A15 Nb3Os, (110) surface by r2SCAN => WF 3.92 eV